Compound & Symmetry & Case & Functional & Result \\
\hline
zinc-blende GaP & F-43m & vacancy of Ga next to interstitial H & hybrid DFT (HSE06) & total magnetisation (charge state 0) 2 μ_B; total magnetisation (charge state -1) 1 μ_B; total magnetisation (charge state -2) 0 μ_B \\
diamond cubic Si & Fd-3m & Ge on Si's site next to interstitial Co & hybrid DFT (HSE06) & total magnetisation (charge state +1) 2 μ_B \\